First-principles data

Compound, Symmetry, Case, Theory, Remark, Result
epsilon-titanium hydride, -, -, PBE, -, ρλ along the c-axis 13.87 10⁻¹⁶ Ω m²
ordered W0.25Mo0.75, P4/mmm, -, PBEsol, -, ρλ along the c-axis 6.849 10⁻¹⁶ Ω m²
calcium aluminum germanide CaAl2Ge2, P-3m1, -, PBEsol, -, ρλ along the c-axis 93.73 10⁻¹⁶ Ω m²
NiCu2AuSn2 intermetallic, I4mm, -, PBEsol, -, ρλ along the c-axis 18.14 10⁻¹⁶ Ω m²
NiCu3 intermetallic, R-3m, -, PBEsol, -, ρλ along the c-axis 10.26 10⁻¹⁶ Ω m²
yttrium nickel silicide YNi2Si2, I4/mmm, -, PBEsol, -, ρλ along the c-axis 7.562 10⁻¹⁶ Ω m²
PtCu2Al3 intermetallic, P4/mmm, -, PBEsol, -, ρλ along the c-axis 20.20 10⁻¹⁶ Ω m²
NiAs-type chromium antimonide, -, no spin, PBEsol, -, ρλ along the c-axis 7.160 10⁻¹⁶ Ω m²; energy referenced to the state obtained from a ferromagnetic (FM) initial guess 269.6 meV per Cr atom
CoAl5 intermetallic, P4/mmm, -, PBE, -, ρλ along the c-axis 11.65 10⁻¹⁶ Ω m²
NbCu intermetallic, P6_3/mmc, -, PBE, -, ρλ along the c-axis 26.05 10⁻¹⁶ Ω m²; Poisson's ratio (Voigt–Reuss–Hill average) 0.413
NbMo intermetallic, Pm-3m, -, PBEsol, -, ρλ along the c-axis 6.196 10⁻¹⁶ Ω m²
NbW2CN2, P3m1, -, PBEsol, -, ρλ along the c-axis 15.61 10⁻¹⁶ Ω m²
Ga3N2As, P3m1, -, PBE, -, ρλ along the c-axis 90.24 10⁻¹⁶ Ω m²
Ru2Cu3, I4/mmm, on the lattice of Ru2Al3, PBE, -, ρλ along the c-axis 14.22 10⁻¹⁶ Ω m²
tungsten tin selenide WSnSe4, P-6m2, -, PBE+D3(BJ), -, ρλ along the c-axis 268.4 10⁻¹⁶ Ω m²
LiMg, P4/mmm, on the lattice of LiBi, PBE, -, ρλ along the c-axis 11.58 10⁻¹⁶ Ω m²
CuAl5, P4/mmm, -, PBE, -, ρλ along the c-axis 7.301 10⁻¹⁶ Ω m²
merenskyite (palladium ditelluride), -, -, rev-vdW-DF2, doubtful, ρλ along the c-axis 15.01 10⁻¹⁶ Ω m²
zirconium platinum selenide ZrPtSe4, P-3m1, -, PBE+D3(BJ), -, ρλ along the c-axis 105.9 10⁻¹⁶ Ω m²
hafnium niobium nitride Hf2NbN3, P-3m1, on the lattice of Hf2ZrN3, PBE, -, ρλ along the c-axis 10.36 10⁻¹⁶ Ω m²
Nb2HfCN2, I4/mmm, -, PBEsol, -, ρλ along the c-axis 6.166 10⁻¹⁶ Ω m²
hexagonal WC, P-6m2, -, LAK, -, ρλ along the c-axis 36.84 10⁻¹⁶ Ω m²
Ta2Be intermetallic, I4/mcm, -, PBEsol, -, ρλ along the c-axis 7.169 10⁻¹⁶ Ω m²
strontium rhodium phosphide SrRh2P2, I4/mmm, -, PBE, -, ρλ along the c-axis 16.43 10⁻¹⁶ Ω m²
ordered W0.5Mo0.5GeSi, P4mm, -, PBE, -, ρλ along the c-axis 37.10 10⁻¹⁶ Ω m²
LaFe2Si2, I4/mmm, on the lattice of LaRu2Si2, PBE, -, ρλ along the c-axis 11.48 10⁻¹⁶ Ω m²